DFT results

Within r2SCAN ΔSCF, a Hf–Ca defect pair (Hf_Zr–Ca_Zr) in monoclinic zirconium(IV) oxide (charge -2, atom: Ca with 7 O at 2.21 to 2.41 Å, part of the defect) (remark: such values missed their lab check, which had only other elements) is found to have a ΔEB(Ca 2p) relative to Ca_Zr (q = -2) of 0.02 eV, an initial-state term of ΔEB(Ca 2p) (reference: Ca on the Zr site, defect charge -2) of 0.02 eV and a final-state screening term in ΔEB(Ca 2p) relative to Ca_Zr(q = -2) of 0.00 eV.